compound, space group, system, functional, remark, result
C54 titanium disilicide, Fddd, "complex formed by a substitutional Cr impurity at the Ti site and a vacant Ti site, lowest-energy structure on the migration pathway", DFT (r2SCAN), not checked against measurements, solute local moment 0.4 μB; total magnetization change on defect formation 0.3 μB
GaMe3 adsorbed on α-cristobalite SiO2(101) with 4.9 F per nm², -, "molecular adsorbate, areal density 0.61 nm⁻²", r2SCAN+rVV10, -, nearest nonbonded approach of adsorbate Ga to surface F 2.55 angstrom; largest change in Ga-C bond length on adsorption 0.010 angstrom
beta-silicon nitride, -, "complex formed by a substitutional Hf impurity at the Si site and a substitutional Mg impurity at the Si site, defect charge -2, near-Cs geometry, strictly C1", PBEsol at r2SCAN's lattice, -, mean Mg–N distance (defect Mg to 4 N neighbours) 1.933 angstrom
gas-phase dissociative electron attachment e⁻ + InCl2(NHtBu) → InCl(NHtBu)⁻ + Cl, -, -, B2GP-PLYP-D3(BJ)//ωB97X-D3(BJ), not checked against measurements, thermochemical reaction threshold ΔE(0 K) 1.19 eV
rutile cell of 12 TiO2 formula units in which 4 Mg and 8 Ta occupy Ti sites, -, "zero-stress geometry in P42/mnm, lowest-energy atomic arrangement found, directions of the perfect rutile cell, taking a ≤ b", r2SCAN+rVV10, this method missed its lab check; undoped rutile TiO2 comes out much too soft, soft-mode wavenumber along a 221 1/cm; frequency of the soft mode polarized along b 221 1/cm; frequency of the c-polarised soft phonon 292 1/cm; proportion of the ionic dielectric response along a arising from the soft phonon 0.74; proportion of the ionic dielectric response along b arising from the soft phonon 0.74; fraction of the c-axis ionic permittivity due to the soft mode 0.92
TaI4 on Si-terminated TaSi2(10-12), -, -, rev-vdW-DF2, -, "ΔE_ZPE,ads 0.01 eV; net Bader charge of the adsorbate -0.55 e; ΔΦ upon adsorption (1 adsorbate per 1.53 nm²) -0.06 eV; largest harmonic frequency of the adsorbed species 149 1/cm"
Co_Mo in free-standing monolayer 2H-MoSe2, -, -, r2SCAN+rVV10, "a lower bound, as the guest's own compounds aren't counted; not checked against measurements", "E^f[D^0] at the Mo-rich limit, with hcp Co as the Co reservoir 3.44 eV; E^f[D^0] at the Se-rich limit, with hcp Co as the Co reservoir 1.40 eV"
titanium mononitride (TiN), Fm-3m, "tensile axis ∥ [110], all other σ_ij = 0", RPBE, past the first instability in r2SCAN, true stress σ at a tensile strain of 30% 48.0 GPa; true stress σ at a tensile strain of 32.5% 48.1 GPa; true stress σ at a tensile strain of 35% 48.0 GPa; true stress σ at a tensile strain of 37.5% 47.6 GPa; true stress σ at a tensile strain of 40% 47.1 GPa
hydrogen-terminated germanium (100) 2×1 surface with one hydrogen atom on every dimer atom, -, "ordered monolayer of the alkene C8H8 (Ge-H* + R-CH=CH2 → Ge-CH2CH2R*, R = phenyl), molecules packed at 3.13 per nm², 2 to a cell", BEEF-vdW on rev-vdW-DF2 geometries, this kind of calculation missed its lab check; such changes were mostly too negative, coating-induced vacuum level shift without band bending -0.52 eV
clean RuAl(110), -, "surface Al atom (bonded to 6 Ru and 4 Al, and to Cl of the adsorbate; 0.1 Å below the adsorbate-free surface's top heavy atom; one of 3 alike) beside reacted Si2Cl6 (split into Cl3Si2 (on Ru) and 3 × Cl (on Al and Ru)), adsorbate coverage of 1.00 per nm²", r2SCAN ΔSCF on r2SCAN+rVV10 geometries, "its lab check passed, but had no case like this; other products may be lower", Al 2p3/2 CLS relative to the substrate component 0.63 eV; ΔBE_initial(Al 2p3/2) vs. substrate peak 0.72 eV; final-state term of ΔE_B(Al 2p3/2) relative to the substrate peak -0.09 eV
Ir(PF3)2* on Si-terminated IrSi(011) (setting with b < a < c), -, -, rev-vdW-DF2, -, minimum adsorbate–surface Ir–Si distance 2.33 angstrom; shortest bond from adsorbate Ir to surface Ir 2.78 angstrom; Ir–P bond length in the adsorbate 2.19 angstrom; max. F-P bond length (adsorbate) 1.58 angstrom
bare m-HfO2(001) with adsorbed HCl, -, "coverage 0.95 per nm², reacted: split into Cl (on Hf) and H (on O), 1 Cl-H bond opened", rev-vdW-DF2//r2SCAN+rVV10, "not checked against measurements; the surface is metastable, as it has a lower form", E_ads for reactive adsorption from the gas phase (negative if exothermic) -2.66 eV
the gas-phase dissociative electron attachment e⁻ + InMe2Ph → InMePh⁻ + CH3, -, -, r2SCAN-D4//ωB97X-D3(BJ), not checked against measurements, thermochemical reaction threshold ΔE(0 K) 0.99 eV
amorphous In-Ga-Zn-O (In:Ga:Zn = 1:1:4), -, "O atom (bonded to 1 In and 3 Zn at 1.96 to 2.22 Å), defect-free quenched configuration #1", LAK on r2SCAN geometries, such values missed their lab check; a learned potential made the glass, ¹⁷O QCC (C_Q) -3.36 MHz
bare Cu(111), -, "reaction Hf(MeCp)2Me(OMe) → Hf(MeCp)2(OMe)* + Me* (Hf(MeCp)2Me(OMe) = methoxo(methyl)bis(methylcyclopentadienyl)hafnium) at a full inhibitor layer of 3-hexyne (bound by hexyne → C6H9* + ½ H2; 2.7 per nm²), 1.48 nm² cell, gas at 10 Pa", transition-state theory on rev-vdW-DF2//r2SCAN+rVV10, "not checked against measurements; a product has no bond to the surface, and might desorb; an unconfirmed saddle; the inhibitors move aside, over an unknown barrier; with estimated vibrations", base-10 logarithm of the reverse rate coefficient in s⁻¹ at 250 °C 0.4
an isolated pair of neutral He and Be atoms, -, "lowest electronic state found, relative to the separate atoms", scalar-relativistic ωB97M-V, not checked against measurements, interaction potential at an internuclear distance of 0.05 Å 1801.3 eV; interaction potential at an internuclear distance of 0.07 Å 1173.2 eV; interaction potential at an internuclear distance of 0.1 Å 724.0 eV; interaction potential at an internuclear distance of 0.125 Å 527.4 eV; interaction potential at an internuclear distance of 0.15 Å 403.5 eV; interaction potential at an internuclear distance of 0.2 Å 260.1 eV
IGZO (InGaZnO4), P2/m, "complex formed by a substitutional Si impurity at the Ga site and a vacant Zn site, ordered cation distribution, stable (not metastable) configuration for each charge state", DFT (r2SCAN), not checked against measurements, "minimum principal component of the elastic dipole tensor, charge state -1, Fermi level at the valence band maximum (positive for expansion) -6.4 eV; intermediate principal value of the elastic dipole tensor (positive = expansive) for charge state -1, Fermi level at the VBM -5.4 eV; elastic dipole tensor, max. principal value (q = -1, E_F at VBM, > 0 for expansion) -2.6 eV"
InCl2 + SiCl3⁺ product channel in the gas-phase dissociation of In(SiCl3)Cl2⁺, -, -, ωB97M-V//ωB97X-D3(BJ), not checked against measurements, ΔE_diss(0 K) 0.71 eV
CH2C(CH)CH2/Ru(10-11), -, -, rev-vdW-DF2, -, minimum adsorbate–surface C–Ru distance 2.07 angstrom; max. C-H bond length (adsorbate) 1.11 angstrom; longest C-C bond length in the adsorbate 1.48 angstrom
adsorbate-free Rh (111) facet, -, "Si atom (in C6H18N3Si; bonded to 3 N, and to 2 Rh of the surface) of reacted SiH(NMe2)3 (split into C6H18N3Si (on Rh) and H (on Rh)), adsorbate coverage of 1.01 per nm²", r2SCAN on r2SCAN+rVV10 geometries, other products may be lower, Bader effective charge of silicon in the ground state 2.51 e; Bader charge of Si with the core hole (hole charge included) 1.94 e; Bader electrons gained by the adsorbate upon core-hole creation (overestimates the charge transfer) 1.19
F interstitial in amorphous In-Ga-Zn-O (In:Ga:Zn = 2:2:1), -, "fluoride site in the -1 state, F–cation distances 1.99 Å (Zn), 2.20 Å (In), 2.41 Å (In), E_F at the CB edge, vs. ½F2", hybrid DFT (HSE06), a learned potential made the glass; not checked against measurements; one site in one model, formation energy of the defect in the -1 charge state -2.79 eV
gas-phase dissociative electron attachment e⁻ + IrCp(NCMe) → IrCp⁻ + MeCN, -, NCMe: acetonitrile, ωB97M-V//ωB97X-D3(BJ), not checked against measurements, thermochemical reaction threshold ΔE(0 K) 0.60 eV
Si32C16O48H32 supercell representing OSG (SiCOH) with one CH2 bridge per three oxygen bridges, -, "one triplet O2 molecule, one cell's permeation bottleneck, inside a 8 Si/2 C/6 O ring, center 2.11 Å from the nearest original glass atom position, tightest contact 2.23 Å from O to H", rev-vdW-DF2 on r2SCAN+rVV10 geometries, not checked against measurements; the glass is a bond-switching model; the search can miss sites where the gas takes an electron or reacts, "activation energy of permeability (peak of the lowest-barrier path across the glass, gas-phase reference) 0.71 eV; percolation barrier for diffusion through the glass, measured from the deepest site 0.98 eV"
the (221)[1-10] symmetric tilt grain boundary in rutile SnO2, -, -, hybrid DFT (HSE06), not checked against measurements; the cut leaves faces that lie above the crystal's plain ones, W_sep (work of separation) 1.86 J/m^2